Simulation summary

| Compound | Space group | Case | Functional | Result |
|---|---|---|---|---|
| Sr2BN2Cl | Pnma | at 600 K | DFT (r2SCAN) | lattice thermal conductivity (κl) along [100] 0.99 W/(m·K); lattice thermal conductivity along the b axis 1.6 W/(m·K); κL along c 0.88 W/(m·K) |
| strontium metaniobate | C2/m, No. 12 | temperature: 300 K | DFT (r2SCAN) | lattice thermal conductivity (κl) along [100] 5.0 W/(m·K); lattice thermal conductivity along the b axis 8.8 W/(m·K); κL along c 3.9 W/(m·K) |
| Fe2GdBaO5 | Pmma, No. 51 | temperature: 300 K | r²SCAN+U | lattice thermal conductivity (κl) along [100] 3.3 W/(m·K); lattice thermal conductivity along the b axis 4.4 W/(m·K); κL along c 2.9 W/(m·K) |
| BeCdTe2 | Cm, No. 8 | temperature: 600 K | r²SCAN+rVV10 | phonon thermal conductivity 2.6 W/(m·K); lattice thermal conductivity κ_pure of isotopically pure material 2.6 W/(m·K); lattice contribution to the thermal conductivity with 100 nm grains 1.6 W/(m·K); thermal diffusivity due to phonons 1.8 mm²/s; isochoric volumetric heat capacity 1.45 MJ/(m³ K); heat-capacity-weighted anharmonic phonon linewidth as a percentage of frequency 2.6 |
| Sr2TeF2 | I4/mmm, No. 139 | temperature: 600 K | DFT (r2SCAN) | lattice thermal conductivity (κl) along [100] 2.1 W/(m·K); lattice thermal conductivity along the b axis 2.1 W/(m·K); κL along c 1.4 W/(m·K) |
| IGZO | Cmcm, No. 63 | temperature: 300 K | DFT (r2SCAN) | phonon thermal conductivity 19 W/(m·K); lattice thermal conductivity κ_pure of isotopically pure material 19 W/(m·K); lattice contribution to the thermal conductivity with 100 nm grains 10 W/(m·K); thermal diffusivity due to phonons 6.9 mm²/s; isochoric volumetric heat capacity 2.70 MJ/(m³ K); heat-capacity-weighted anharmonic phonon linewidth as a percentage of frequency 1.6 |
| mullite-type Mn2YO5 | - | temperature: 300 K | r²SCAN+U | phonon thermal conductivity 11 W/(m·K); lattice thermal conductivity κ_pure of isotopically pure material 11 W/(m·K); lattice contribution to the thermal conductivity with 100 nm grains 6.4 W/(m·K); thermal diffusivity due to phonons 3.9 mm²/s; isochoric volumetric heat capacity 2.79 MJ/(m³ K); heat-capacity-weighted anharmonic phonon linewidth as a percentage of frequency 1.0 |
| Li3MnO4 | Pmn21 | at 600 K | r²SCAN+U | lattice thermal conductivity (κl) along [100] 6.7 W/(m·K); lattice thermal conductivity along the b axis 5.4 W/(m·K); κL along c 8.2 W/(m·K) |
| PSe | P2_1/c, No. 14 | temperature: 300 K | r²SCAN+rVV10 | phonon thermal conductivity 0.73 W/(m·K); lattice thermal conductivity κ_pure of isotopically pure material 0.76 W/(m·K); lattice contribution to the thermal conductivity with 100 nm grains 0.63 W/(m·K); thermal diffusivity due to phonons 0.52 mm²/s; isochoric volumetric heat capacity 1.40 MJ/(m³ K); heat-capacity-weighted anharmonic phonon linewidth as a percentage of frequency 1.7 |
| ordered In0.5Al0.5Sb | I-42d, No. 122 | temperature: 600 K | r²SCAN+rVV10 | lattice thermal conductivity (κl) along [100] 6.5 W/(m·K); lattice thermal conductivity along the b axis 6.5 W/(m·K); κL along c 5.9 W/(m·K) |
| CdCu2O4 | I4_1/a, No. 88 | temperature: 600 K | DFT (r2SCAN) | phonon thermal conductivity 4.5 W/(m·K); lattice thermal conductivity κ_pure of isotopically pure material 4.5 W/(m·K); lattice contribution to the thermal conductivity with 100 nm grains 3.5 W/(m·K); thermal diffusivity due to phonons 1.2 mm²/s; isochoric volumetric heat capacity 3.60 MJ/(m³ K); heat-capacity-weighted anharmonic phonon linewidth as a percentage of frequency 3.2 |
| Sr2MnTaO6 | P21/c | at 600 K | r²SCAN+U | phonon thermal conductivity 2.1 W/(m·K); lattice thermal conductivity κ_pure of isotopically pure material 2.1 W/(m·K); lattice contribution to the thermal conductivity with 100 nm grains 2.0 W/(m·K); thermal diffusivity due to phonons 0.68 mm²/s; isochoric volumetric heat capacity 3.10 MJ/(m³ K); heat-capacity-weighted anharmonic phonon linewidth as a percentage of frequency 6.4 |
| ordered Ba0.5Ca1.5Ge | Pmc2_1, No. 26 | temperature: 300 K | DFT (r2SCAN) | phonon thermal conductivity 0.84 W/(m·K); lattice thermal conductivity κ_pure of isotopically pure material 0.85 W/(m·K); lattice contribution to the thermal conductivity with 100 nm grains 0.71 W/(m·K); thermal diffusivity due to phonons 0.65 mm²/s; isochoric volumetric heat capacity 1.30 MJ/(m³ K); heat-capacity-weighted anharmonic phonon linewidth as a percentage of frequency 3.4 |
| α′-digallium trisulfide | Cc, No. 9 | temperature: 600 K | DFT (r2SCAN) | phonon thermal conductivity 3.9 W/(m·K); lattice thermal conductivity κ_pure of isotopically pure material 4.0 W/(m·K); lattice contribution to the thermal conductivity with 100 nm grains 2.6 W/(m·K); thermal diffusivity due to phonons 2.1 mm²/s; isochoric volumetric heat capacity 1.84 MJ/(m³ K); heat-capacity-weighted anharmonic phonon linewidth as a percentage of frequency 2.3 |
| MgCaBaSbP | Cmc2_1, No. 36 | temperature: 300 K | r²SCAN+rVV10 | lattice thermal conductivity (κl) along [100] 3.8 W/(m·K); lattice thermal conductivity along the b axis 2.0 W/(m·K); κL along c 2.2 W/(m·K) |
| CuGeON | Pmc2_1, No. 26 | temperature: 300 K | DFT (r2SCAN) | phonon thermal conductivity 25 W/(m·K); lattice thermal conductivity κ_pure of isotopically pure material 26 W/(m·K); lattice contribution to the thermal conductivity with 100 nm grains 13 W/(m·K); thermal diffusivity due to phonons 11 mm²/s; isochoric volumetric heat capacity 2.29 MJ/(m³ K); heat-capacity-weighted anharmonic phonon linewidth as a percentage of frequency 0.90 |